With LAK, we obtain for FePtNi2 (Pmma) (under biaxial strain of +1.5% in the (100) plane) a density of states within about 0.2 eV of the Fermi energy of 0.491 states/eV per atom, a spin polarization near EF of -55.69 % and a maximum local spin moment of 3.389 μ_B.
With DFT (LDA), we obtain for TiNbSiGe (Pmmm) (under uniaxial strain of +3% in the [001] direction) a density of states within about 0.2 eV of the Fermi energy of 0.590 states/eV per atom.
With WC, we obtain for zirconium monotelluride (Fm-3m) a density of states within about 0.2 eV of the Fermi energy of 0.978 states/eV per atom.
Calculations on fcc elemental antimony with DFT-PBE yield a density of states within about 0.2 eV of the Fermi energy of 0.694 states/eV per atom and an average Fermi velocity of 13.95 10⁵ m/s.
Calculations on AuAlI4 (R-3m) (at a pressure of 2 GPa) with PBE+D3 yield a density of states within about 0.2 eV of the Fermi energy of 0.782 states/eV per atom.
Calculations on Co2Ag2AlAs (P3m1) with DFT-PBE yield a density of states within about 0.2 eV of the Fermi energy of 0.737 states/eV per atom and a spin polarization near EF of -12.48 %.
Calculations on InBP2 (R3m) (under biaxial strain of -3% in the (10-10) plane) with DFT (LDA) yield a density of states within about 0.2 eV of the Fermi energy of 0.093 states/eV per atom.
In the lab, Ti (P63/mmc) shows a shear modulus of 43 GPa (approximate) and a Young's modulus of 103 GPa (in compression). With DFT-PBE, we obtain for fcc titanium a density of states within about 0.2 eV of the Fermi energy of 1.735 states/eV per atom, an average Fermi velocity of 3.362 10⁵ m/s, a Voigt–Reuss–Hill shear modulus of 36.66 GPa, a polycrystalline Young's modulus (Hill) of 98.69 GPa, a C11 of 132.1 GPa and a C12 of 94.33 GPa.
With DFT-PBEsol, we obtain for NbTi3Si3Ge (Pm) (shear strain of +4.5% between the [010] and [001] directions) a density of states within about 0.2 eV of the Fermi energy of 0.598 states/eV per atom, an elastic strain energy of 16.33 meV per atom and a shear stress component of 7.816 GPa.
Calculations on Hf2VNbN4 (P-6m2) (in the Hf2TaNbN4 lattice) with DFT-PBEsol yield a density of states within about 0.2 eV of the Fermi energy of 0.457 states/eV per atom.
With DFT-r2SCAN, we obtain for theta-CuGa2 (under biaxial strain of -2.25% in the (001) plane) a density of states within about 0.2 eV of the Fermi energy of 0.237 states/eV per atom, an average Fermi velocity of 11.52 10⁵ m/s and an average in-plane stress (σxx + σyy)/2 (tensile > 0) of -4.065 GPa.
Calculations on V2MnFe (P4/mmm) with DFT-PBE yield a density of states within about 0.2 eV of the Fermi energy of 0.898 states/eV per atom, an average Fermi velocity of 2.529 10⁵ m/s, a spin polarization near EF of 48.32 % and a maximum local spin moment of 0.897 μ_B.
Calculations on Ta2Si3C3Sn2 (R3m) with DFT (LDA) yield a density of states within about 0.2 eV of the Fermi energy of 0.613 states/eV per atom.
Calculations on CoSbO4 (I-4m2) ((100) plane strained biaxially by +1.6%, remaining dimensions unchanged) with DFT (LDA) yield a density of states within about 0.2 eV of the Fermi energy of 0.437 states/eV per atom and a spin polarization near EF of -57.39 %.
With DFT-PBE, we obtain for a nanosheet of TiVS4 a density of states within about 0.2 eV of the Fermi energy of 0.548 states/eV per atom, a spin polarization near EF of 9.61 % and a maximum local spin moment of 0.168 μ_B.
With DFT (LDA), we obtain for InC (Fm-3m) (in the InN lattice) a density of states within about 0.2 eV of the Fermi energy of 0.463 states/eV per atom, an average Fermi velocity of 8.484 10⁵ m/s, a Voigt–Reuss–Hill shear modulus of 82.20 GPa, a polycrystalline Young's modulus (Hill) of 218.0 GPa, a C11 of 368.7 GPa and a C12 of 129.4 GPa.
Calculations on delta-AuSn (P63/mmc) (-3% biaxial strain in the (11-20) plane) with WC yield a density of states within about 0.2 eV of the Fermi energy of 0.343 states/eV per atom, an elastic strain energy of 17.49 meV per atom and an average in-plane stress (σxx + σyy)/2 (tensile > 0) of -4.235 GPa.
Calculations on ZnCdW2O6 (R32) (-4.5% biaxial strain in the (0001) plane, other dimensions held) with DFT-PBEsol yield a density of states within about 0.2 eV of the Fermi energy of 0.354 states/eV per atom and an average in-plane stress (σxx + σyy)/2 (tensile > 0) of -33.18 GPa.
Calculations on Ti2SiV (P4/mmm) with WC yield a density of states within about 0.2 eV of the Fermi energy of 1.043 states/eV per atom.
With DFT-r2SCAN, we obtain for AgMgAuSn (F-43m) (at a pressure of 1.5 GPa) a density of states within about 0.2 eV of the Fermi energy of 0.275 states/eV per atom and an average Fermi velocity of 9.127 10⁵ m/s.
With DFT-PBE, we obtain for carborundum (P-6m2) a density of states within about 0.2 eV of the Fermi energy of 0.291 states/eV per atom and an average Fermi velocity of 10.65 10⁵ m/s.
Calculations on V2InC (P63/mmc) (under uniaxial strain of +3% in the [1-100] direction) with DFT-PBE yield a density of states within about 0.2 eV of the Fermi energy of 0.691 states/eV per atom, an elastic strain energy of 9.408 meV per atom and a tension-positive uniaxial stress of 6.294 GPa.
Calculations on Hg2PbP2 (P-4m2) with SCAN yield a density of states within about 0.2 eV of the Fermi energy of 0.432 states/eV per atom.
Calculations on Si2CGe (P63mc) with PBE+D3(BJ) yield a density of states within about 0.2 eV of the Fermi energy of 0.217 states/eV per atom.